Calculated properties

GaAl$_{5}$AsP$_{5}$ (space group Pmm2, No. 25) was studied in PBE0, where its theoretical band gap equals 2.9 eV.